r2SCAN gives S3 Ti1 Tl2 (#11) a density of 6.38 g/cm³, an energy above competing phases of 21 meV/atom and a cohesive energy of 3.95 eV/atom. DD-r2SCANH with spin-orbit coupling predicts that Ga2 Mg2 O5 (#4) has a calculated band gap of 6.62 eV. In experiments on NbB2 (P6/mmm), the density is 6.97 g/cm³ (hexagonal) and the cohesive energy is 7.05 eV per atom (hexagonal, atomization energy from thermochemical data at 298 K). r2SCAN+rVV10 gives hexagonal niobium diboride a density of 6.89 g/cm³, a cohesive energy of 7.23 eV/atom and a states at Fermi level of 0.33 per eV per atom. r2SCAN predicts that Ba1 F4 Pb1 (#123) has a magnetic moment of 0.00 μB/atom. r2SCAN+rVV10 predicts that In1 S3 Y1 (#148) has a calculated band gap of 2.25 eV. r2SCAN+rVV10 gives In1 Na1 Sn1 Te4 (#82) a magnetic moment of 0.00 μB/atom. r2SCAN gives Bi1 Li1 Se2 (#227) a formation energy of -0.82 eV/atom. r2SCAN+D4 predicts that Al1 Ga1 Se2 (#164) has a magnetic moment of 0.00 μB/atom. HSE06 gives HfSn2O4 (P21/c) a calculated least direct gap of 2.86 eV. r2SCAN gives Ba2 Mg2 O12 Sb2 W1 (#12) a volume of 15.3 Å³/atom. PBEsol predicts that Mg1 N1 Y3 (#221) has a logarithmic mean energy of the phonons that couple of 13.6 meV and a product of λ and the phonons' mean square energy of 123 meV². r2SCAN predicts that Be3 Ru1 (#59) has a density of 5.80 g/cm³, an energy above competing phases of -33 meV/atom, a cohesive energy of 4.82 eV/atom and a states at Fermi level of 0.06 per eV per atom. r2SCAN gives rock-salt LaSe (Fm-3m) a magnetic moment of 0.00 μB/atom. PBEsol gives Be3 Pd2 Y1 (#47) a volume of 13.5 Å³/atom. HSE06 predicts that C2 Cs1 Lu1 O6 (#166) has a calculated least direct gap of 5.94 eV, a density of 4.48 g/cm³ and an energy above competing phases of -72 meV/atom. r2SCAN+rVV10 gives LuSI (Pmmn) (temperature: 300) a lattice thermal conductivity in r2SCAN with dispersion forces at 300 K in the best direction of 5.0 W/(m K), a mean lattice thermal conductivity with one isotope of each element at 300 K by the Boltzmann equation in r2SCAN of 3.12 W/(m K), a share of the heat-carrying phonons' scattering that is by four-phonon collisions at 300 K by the Boltzmann equation in r2SCAN of 21 % and a free path beyond which half of the heat is carried at 300 K by the Boltzmann equation in r2SCAN of 16.4 nm.